First-principles data

Calculations on LaNi$_{2}$Zn$_{3}$ (space group P6/mmm, #191) with r2SCAN yield a stiffness coefficient c$_{11}$ of 150 GPa, a stiffness coefficient c$_{12}$ of 68.3 GPa, a stiffness coefficient c$_{13}$ of 91.0 GPa, a stiffness coefficient c$_{33}$ of 158 GPa and a stiffness coefficient c$_{44}$ of 49.0 GPa.
With r2SCAN, we obtain for Mg$_{2}$TiCo$_{5}$B$_{2}$ (space group P4/mbm, #127) a number of 3d electrons per titanium atom in filled states of 3.0, a barycentre of the filled part of the Ti 3d band referenced to the Fermi energy of -2.17 eV, a number of 3d electrons per cobalt atom in filled states of 8.0, a barycentre of the filled part of the Co 3d band referenced to the Fermi energy of -1.78 eV, a number of 2p electrons per boron atom in filled states of 2.8 and a barycentre of the filled part of the B 2p band referenced to the Fermi energy of -4.23 eV.
Calculations on NbVMn (space group Amm2) with r2SCAN yield a number of 4d electrons per niobium atom in filled states of 4.3, a barycentre of the filled part of the Nb 4d band referenced to the Fermi energy of -1.98 eV, a number of 3d electrons per vanadium atom in filled states of 4.0, a barycentre of the filled part of the V 3d band referenced to the Fermi energy of -1.65 eV, a number of 3d electrons per manganese atom in filled states of 5.8 and a barycentre of the filled part of the Mn 3d band referenced to the Fermi energy of -2.49 eV.
With r2SCAN, we obtain for BaAg$_{2}$In$_{10}$ (space group Fmmm, #69) a reflectance at a wavelength of 450 nm of 78 %, a reflectance at a wavelength of 550 nm of 79 %, a reflectance at a wavelength of 633 nm of 79 % and a reflectance at a wavelength of 650 nm of 79 %.